Calculated properties

We ran HSE on wurtzite GaN with substitutional Be (4.17% of cations) and substitutional O (4.17% of anions) (zero external stress, random alloy modelled by one Ga46Be2N46O2 SQS, no domain walls) (remark: not checked against measurements) and found that its elastic stiffness constant C11 is 347 GPa, its elastic stiffness constant C12 is 123 GPa, its elastic stiffness constant C13 is 93 GPa, its elastic stiffness constant C33 is 396 GPa and its elastic stiffness constant C44 is 98 GPa.
When wurtzite Al0.75Sc0.25N with substitutional Hf (2.08% of cations) and substitutional C (2.08% of anions) (zero external stress, random alloy modelled by one Al35Sc12HfCN47 SQS, no domain walls) is calculated with HSE (remark: not checked against measurements), the elastic stiffness constant C11 is 330 GPa, the elastic stiffness constant C12 is 150 GPa, the elastic stiffness constant C13 is 130 GPa, the elastic stiffness constant C33 is 232 GPa and the elastic stiffness constant C44 is 108 GPa.
We ran DFT-LDA on Y-doped wurtzite Al0.67Sc0.33N with Y on 8.33% of cation sites ((0001) thin film under +3% biaxial strain, one quasirandom Al28Sc16Y4N48 supercell, monodomain state) (remark: not checked against measurements) and found that its elastic stiffness constant C11 is 265 GPa, its elastic stiffness constant C12 is 154 GPa, its elastic stiffness constant C13 is 142 GPa, its elastic stiffness constant C33 is 108 GPa and its elastic stiffness constant C44 is 123 GPa.
We ran GGA-PBEsol on wurtzite AlN with Nd on 16.7% of the cation sites (stress-free, one quasi-random Al40Nd8N48 cell, single domain) (remark: not checked against measurements) and found that its elastic stiffness constant C11 is 282 GPa, its elastic stiffness constant C12 is 130 GPa, its elastic stiffness constant C13 is 108 GPa, its elastic stiffness constant C33 is 284 GPa and its elastic stiffness constant C44 is 78 GPa.